Computed values

Calculations on Ca2 Hf4 O12 Sn1 Zn1 in #71 with HSE06@PBE yield a theoretical energy band gap of 4.4 eV.
With PBEsol+D3, we obtain for a two-dimensional crystal of S1 Sn1 Te1 in #156 (5L) (remark: doubtful) a work function Φ of 5.7 eV.
With PET-OMAD-S (machine-learned potential), we obtain for Cd8 S1 Se4 Te3 in #160 a ΔE_f of -0.5 eV atom⁻¹.
Calculations on a sheet of MoSeTe in P-3m1 (2 layers) with LDA yield a theoretical energy band gap of 1.0 eV.
Calculations on a Ni_Zr (q = 0) center in Ni3 Sb4 Zr3 in #220 (40-atom supercell) with LDA (remark: doubtful) yield a total spin magnetic moment of the cell of 0.000 Bohr magnetons and a highest spin magnetic moment among all atomic sites of 0.000 Bohr magnetons.
Calculations on ordered CdSe0.75S0.25 in #215 with WC (remark: doubtful: it includes the strain energy of another functional's geometry) yield a ΔE_mix vs. F-43m CdS and F-43m CdSe of 4.063 meV/atom.
With GGA-PBEsol, we obtain for Ta2C in P-31m a ΔE_f of -0.6 eV atom⁻¹. As measured, Ta2C (P-3m1) has a formation enthalpy of -51 kcal/mol (298 K).
Calculations on Pt3 Se4 Te2 in #156 with LDA yield a ΔE_f of -0.3 eV atom⁻¹.